isolated Au adatom at a close-packed step edge of Pt(100) by transition-state theory on r2SCAN+rVV10 (remark: this method missed its lab check on barriers; the program warned about an electronic state) -> hop frequency per pathway on the terrace at 25 °C 24 s⁻¹, hop frequency per pathway on the terrace at 100 °C 3700 s⁻¹, hop frequency per pathway on the terrace at 250 °C 1.2e+06 s⁻¹, hop frequency per pathway on the terrace at 400 °C 2.9e+07 s⁻¹
one adsorbed Ir atom at a B-type step (triangular microfacet) of Ir(111) with an alternating Ir–Ti step edge by transition-state theory on r2SCAN+rVV10 (remark: this method missed its lab check on barriers; the adatom is metastable, as it's lower once it enters or rearranges the surface; the added element's arrangement is assumed) -> hop frequency per pathway on the terrace at 25 °C 840000 s⁻¹, hop frequency per pathway on the terrace at 100 °C 1.7e+07 s⁻¹
single Ru adatom at an A step (with a square microfacet) of Re(0001) by transition-state theory on r2SCAN+rVV10 (remark: this method missed its lab check on barriers) -> hop frequency per pathway on the terrace at 25 °C 360 s⁻¹, hop frequency per pathway on the terrace at 100 °C 38000 s⁻¹, hop frequency per pathway on the terrace at 250 °C 7.8e+06 s⁻¹, hop frequency per pathway on the terrace at 400 °C 1.5e+08 s⁻¹
single Pt adatom at an A step (with a square microfacet) of Pd(111) by transition-state theory on r2SCAN+rVV10 with PBEsol's prefactor (remark: this method missed its lab check on barriers; the adatom is metastable, as it's lower once it enters or rearranges the surface; the slab's magnetism may be an artefact; only a scale, as the barrier is under 3 kT) -> hop frequency per pathway on the terrace at 400 °C 1.2e+11 s⁻¹
single antimony adatom at the B-type step edge, with its triangular microfacet, on hafnium (0001) by transition-state theory on RPBE with PBEsol's prefactor (remark: the same calculation in r2SCAN+rVV10 missed its lab check on barriers; only a scale, as the barrier is under 3 kT) -> hop frequency per pathway on the terrace at 250 °C 1.1e+11 s⁻¹, hop frequency per pathway on the terrace at 400 °C 2.1e+11 s⁻¹
single gold adatom at the B-type step edge, with its triangular microfacet, on osmium (0001) by transition-state theory on PBEsol with r2SCAN+rVV10's prefactor (remark: the same calculation in r2SCAN+rVV10 missed its lab check on barriers) -> hop frequency per pathway on the terrace at 25 °C 3.2e+09 s⁻¹, hop frequency per pathway on the terrace at 100 °C 1e+10 s⁻¹, hop frequency per pathway on the terrace at 250 °C 4e+10 s⁻¹
single palladium adatom at the B-type step edge, with its triangular microfacet, on silver (111) by transition-state theory on r2SCAN+rVV10 (remark: this method missed its lab check on barriers; only a scale, as the barrier is under 3 kT) -> hop frequency per pathway on the terrace at 25 °C 3.7e+11 s⁻¹, hop frequency per pathway on the terrace at 100 °C 5.1e+11 s⁻¹, hop frequency per pathway on the terrace at 250 °C 7.5e+11 s⁻¹, hop frequency per pathway on the terrace at 400 °C 9.2e+11 s⁻¹
single In adatom at an A step (with a square microfacet) of Rh(111) by transition-state theory on PBEsol (remark: the same calculation in r2SCAN+rVV10 missed its lab check on barriers) -> hop frequency per pathway on the terrace at 25 °C 5e+10 s⁻¹